Calculated properties

r2SCAN+U run on monoclinic Ba2CeMnO5 (P2_1/c, No. 14) finished: energy of formation = -3.0 eV per atom